Computed values

We ran optB88-vdW on rev-vdW-DF2 geometries on an ordered monolayer of the thiol C11H25NS (R-SH → RS* + ½ H2, R = 11-aminoundecyl) on bare Co(0001) surface (molecules packed at 4.76 per nm², 1 to a cell) (remark: not checked against measurements; uncertain by about 0.2 μB) and found that its change in spin moment of the ferromagnetic slab upon adsorption is -0.7 μB per molecule.

We ran rev-vdW-DF2 on an ordered monolayer of the carboxylic acid C12H25NO2 (R-COOH → RCOO* + ½ H2, R = 11-aminoundecyl) on bare Ni(111) surface (molecules packed at 4.81 per nm², 1 to a cell) (remark: not checked against measurements; uncertain by about 0.2 μB) and found that its change in spin moment of the ferromagnetic slab upon adsorption is 0.2 μB per molecule.